1. Nb2 Ti6 V1 Zn3 (space group Cmmm, No. 65), +2.4% (001) biaxial strain, out-of-plane dimension fixed: DFT (r2SCAN) (remark: without LO-TO splitting) highest zone-center phonon 244 cm-1
2. As1 Pd2 Si1 Sr1 (space group I4mm, No. 107), lattice fixed to that of SrPd₂SiP: r2SCAN+SOC density of states within about 0.2 eV of the Fermi level 0.408 states/eV per atom